Calculated properties

an extra Na atom in porous organosilicate glass (SiCOH) with two methyl groups to three Si, charge +1, mean over cells
functional: r²SCAN
remark: the glass is a bond-switching model
q_Bader(Na) at the starting point of migration: 0.91 e
net magnetic moment (spin) before the hop: 0 μB
first-neighbor distance of Na at the starting point of the migration path: 2.34 angstrom
E_strain of the glass (initial state of migration): 0.53 eV